Computed values

transition-state theory on rev-vdW-DF2//r2SCAN+rVV10 predicts that the reaction SiH2I2 → SiH2I* + I* at a full inhibitor layer of aniline (bound by aniline → C6H6N* + ½ H2; 2.0 per nm²) on bare (110) face of tungsten (supercell area 1.48 nm², p_gas = 10 Pa) (remark: not checked against measurements; an upper limit; with estimated vibrations) has a log10 of the probability of reaction per gas-surface collision at 400 °C of 0.0.

PBEsol on r2SCAN geometries gives molybdenum interstitial in amorphous W₂C (initially placed in the largest voids and relaxed, averaged over sites) (remark: not checked against measurements; a learned potential made the glass) a solution energy with bulk molybdenum as the reference state of 0.65 eV.

transition-state theory with Eckart tunneling on r2SCAN-D4//ωB97X-D3(BJ) predicts that the vapor-phase oxidative addition (OA) step Ir(CH₂CHCH₂)(CO)₃ + Si₂H₆ → Ir(CH₂CHCH₂)(SiH₃)₂(CO)₃ (remark: the same calculation in ωB97M-V missed its lab check on rates; part of the path wasn't followed, so the barrier may be higher; may be far slower at low pressure) has a log₁₀ of the second-order rate constant (cm³ molecule⁻¹ s⁻¹) in the infinite-pressure limit at 100 °C of -23.6, a log₁₀ of the second-order rate constant (cm³ molecule⁻¹ s⁻¹) in the infinite-pressure limit at 200 °C of -21.7, a log₁₀ of the second-order rate constant (cm³ molecule⁻¹ s⁻¹) in the infinite-pressure limit at 300 °C of -20.4 and a log₁₀ of the second-order rate constant (cm³ molecule⁻¹ s⁻¹) in the infinite-pressure limit at 400 °C of -19.5.

TASK gives interstitial C near the interface of SiO2 on the polar faces of 4H-SiC (0.7 Å into the 4H-SiC from interface 2, the C face, (000-1), of 4H-SiC against SiO2, bonded to 1 C + 3 Si at charge +2, bonded to 1 C + 1 H + 2 Si at charge -2) (remark: one site in one model; the same calculation in HSE06 missed its lab check) a defect level (+2/+1) above EV of 4H-SiC of 0.23 eV and a defect level (+1/0) above EV of 4H-SiC of 0.82 eV.

r2SCAN ΔSCF on HSE06 geometries predicts that an In atom (bonded to 6 O at 2.03 to 2.48 Å; 3.9 Å from the defect's centre; 3.6 Å into the amorphous InGa3Zn2O8 from the interface) at C on O's site with added H (charge +3; 0.7 Å into the amorphous InGa3Zn2O8 from the interface) in a stack of all-amorphous HfO₂-on-InGa₃Zn₂O₈ stack (remark: atoms' shifts narrowly missed their lab check; one small model of the interface; includes a wider rearrangement of the stack; atoms move off their sites; a lower structure may be missing) has an In 3d core-level shift relative to the same atom in the defect-free structure of 0.56 eV.

DFT (LDA) gives wurtzite AlN:La with 8.33% cation substitution and La columns running along the c axis (single-domain configuration, supercell of Al₄₄La₄N₄₈, σij = 0 for all components) (remark: the same calculation in r2SCAN+rVV10 missed its lab check) a d33 of 4.2 pm/V, a d31 of -2.1 pm/V, a d15 of -5.9 pm/V and an effective piezoelectric coefficient d33,f of a clamped film along c of 3.11 pm/V.

hybrid DFT (HSE06) gives a substitutional iridium impurity at the silicon site (Ir_Si) in 4H-SiC (Wyckoff 2b site, 4-fold coordinated by C, mean neighbour distance 1.89 Å) a nearest-neighbor Ir-C distance (charge state -2) of 2.06 Å and an off-centre displacement of the Ir atom at charge -2 of 0.01 Å.

DFT (r2SCAN) gives an O atom (bonded to 2 In and 1 Ga; 2.83 Å from the defect) at an O vacancy holding one H (charge +1; as H on metal; the missing O was bonded to 2 In, 1 Ga and 1 Zn; nearest metals Ga at 1.9 Å, In at 2.4 Å, In at 2.5 Å, Zn at 2.6 Å and In at 3.4 Å) in amorphous mixed oxide of indium, gallium and zinc in the atomic proportions 3:1:1 (remark: not checked against measurements; a learned potential made the glass; without the cell's charged background, about 0.2 eV higher per unit of positive charge; with the core hole its sign may differ) an O 1s BE shift (initial state only) vs. mean O BE of the defect-free film of 0.21 eV and a change in the atom's initial-state O 1s binding energy on introducing the defect of -0.05 eV.

ωB97M-V//ωB97X-D3(BJ) predicts that the gas-phase dissociation RuH2(CO)⁺ (rearranged) → RuH(CO)⁺ + H (remark: not checked against measurements; a ground state's spin is unsure) has a dissociation energy D_0 of 2.79 eV.

DFT (r2SCAN) predicts that the 16 O atoms (those within 4 Å of the defect) at an O vacancy holding one H (charge -1; as H on metal; the missing O was bonded to 1 In, 1 Ga and 1 Zn; nearest metals In at 1.6 Å, Ga at 1.7 Å, Zn at 2.5 Å, Zn at 2.7 Å and Ga at 3.7 Å) in amorphous InGaZnO4 (remark: not checked against measurements; a learned potential made the glass; metals trap two of the electrons, and in HSE06 such forms are almost never as stable as charge +1; without the cell's charged background, about 0.2 eV higher per unit of positive charge) has an initial-state contribution to the mean oxygen 1s binding-energy shift from the same atoms in the absence of the defect of -0.18 eV.

DFT (r2SCAN) predicts that W at the Σ11 (113)[11̄0] STGB in fcc Ir (solute coverage 1.17 atoms/nm²) (remark: this method missed its lab check) has a most negative segregation energy among the sites, from the most stable site in bulk Ir (negative = attractive) of -0.05 eV.

r2SCAN+rVV10//rev-vdW-DF2 gives N₂* → 2 N* on N-precovered Rh(111) (6.0 N/nm²) (surface cell area 1.01 nm²) (remark: the same calculation in rev-vdW-DF2 missed its lab check on clean surfaces' barriers; the layer rearranges into a lower form than its reference; the layer has a lower arrangement that the search missed; the slab's lower magnetic state isn't used) a reverse activation energy relative to the separately adsorbed products of 2.03 eV.

scalar-relativistic r2SCAN predicts that a free pair of neutral gallium and krypton atoms (lowest state identified, spin-unrestricted SCF) has a Nα − Nβ at R = 0.6 Å of 3, a Nα − Nβ at R = 0.7 Å of 1, a Nα − Nβ at R = 0.8 Å of 1, a Nα − Nβ at R = 0.9 Å of 1, a Nα − Nβ at R = 1 Å of 1 and a Nα − Nβ at R = 1.1 Å of 1.

RPA@PBEsol//r2SCAN+rVV10 predicts that CH₄/α-cristobalite SiO₂(101), single-silanol density 4.9 nm⁻² (molecular adsorption, coverage 0.61 nm⁻²) (remark: the same calculation in CCSD(T)-corrected RPA+rSE missed its lab check) has an adsorption energy E_ads (negative = exothermic) of -0.11 eV.

r2SCAN+rVV10 gives unpassivated, adsorbate-free p(2x2) Si₀.₅Ge₀.₅(100) with buckled surface dimers (1.22 nm² supercell) (remark: one random arrangement of the alloy) a highest occupied Kohn-Sham eigenvalue of the slab, measured from the vacuum level of -5.30 eV and a slab CBM vs. vacuum of -4.73 eV.

ωB97M-V/SMD//B3LYP-D4 with 12 explicit outer waters predicts that aqueous [Pt(C6H5N3)(OH)(H2O)2]⁺ (square planar, singlet, ligand bound by 1 ring N, protonated at ring N; ligand, in any protonation state: benzotriazole) has a sum of IAO charges on the outer-shell water molecules of 0.18 e.